Within PET-OMAD-S (machine-learned potential), Nb₃AsP₂ [Cm, No. 8] (Cm ordered phase, 50% dissimilar pairs) is found to have a formation energy from the elements of -0.98 eV/atom.
Within GGA-PBEsol, B₂NP [P3m1, No. 156] is found to have a formation energy from the elements of -0.34 eV/atom.